Calculated properties

Crystal; Case; Theory; Remark; Hydrogen-bond length from H to its acceptor (accepted from O) [Å]; Height above the adsorbate-free surface's top heavy atom [Å]
hydroxylated (0001) surface of α-Al₂O₃ with a bridging OH density of 15.3 nm⁻²; "Cl atom (in Cl3Zr; bonded to Zr; accepting an H bond from O; Cl-Zr 2.46 Å) of the adsorbed product of the step O-H* + ZrCl4 → O-ZrCl3* + HCl, coverage 0.73 per nm²"; r2SCAN+rVV10; the product may have lower forms; 2.32; 2.7